{"compound": "uncovered AlAs(110) surface", "system": "band of the C-C stretch of CH3 bonded to C (the lower in wavenumber of 2 such; one mode per cell) at the reacting site after the step AsH2C(CH3)3(g) → AsHC(CH3)3* + H* (at two bonded surface atoms (bare Al and bare As)), 1.4 nm² per periodic cell", "method": "rev-vdW-DF2", "remark": "the product may have lower forms", "average length of the stretching bonds [Å]": 1.529}
{"compound": "Mo–O bond cleavage in MoO2(OH)-OMoO2OH (a cluster model of MoO3) by HCl in aqueous solution", "system": "1 M pre-complexed etchant, +3 explicit H2O, new metal-ligand bond forms first", "method": "ωB97M-V/SMD//B3LYP-D4", "remark": "this method missed its lab check; the change with temperature is unreliable; the metal has fewer neighbors than in many solids, so may react far more easily than its film; the metal may hold too few waters; ωB97M-V's barriers on metals are below measured ones; forms with a further bridge, which can be much lower, were left out", "Gibbs free energy barrier at 80 °C (largest rise from the reactants or any preceding minimum) [kJ/mol]": 41.2, "log₁₀(k_TST/s⁻¹) per bond (80 °C, [preassociated etchant] = 1 M)": 6.8}
{"compound": "α-cristobalite SiO2(101) with 4.9 single silanols per nm²", "system": "reaction La-O-H* + SiH3(NiPr2) → La-O-SiH3* + HNiPr2 (next cycle's ligand exchange; following O-H* + LaCp3 → O-La(C5H5)2* + CpH and then O-La(C5H5)2* + H2O → O-La(C5H5)(OH)* + CpH and then O-La(C5H5)(OH)* + H2O → O-La(OH)2* + CpH; the grafted La is bonded to two O and two OH of the surface), 1.63 nm² cell", "method": "r²SCAN+rVV10", "remark": "the reference surface relaxed to a lower form; the starting fragment isn't quite the equation's", "zero-point energy correction to the adsorption energy before reaction [eV]": -0.01, "change in zero-point energy from isolated reactants to isolated products [eV]": 0.01}
{"compound": "amorphous InGaZnO4 surface at a coverage of 6.9 OH per nm²", "system": "surface O atom (bonded to Ga and In, and to In of the adsorbate; 2.0 Å below the adsorbate-free surface's top heavy atom; one of 2 alike) beside the adsorbed product of the step O-InCl2* + H2O → O-InCl(OH)* + HCl (earlier: InCl3 monomer binds at O-H and loses Cl as HCl), surface coverage 0.86 nm⁻²", "method": "r²SCAN+rVV10", "remark": "one small patch, and a learned potential made the glass; the surface is metastable, as it has a lower form; the product may have lower forms", "length of the O–Ga bond [Å]": 1.85, "length of the O–In bond [Å]": 2.14, "length of the O-In bond to the adsorbed species [Å]": 2.14}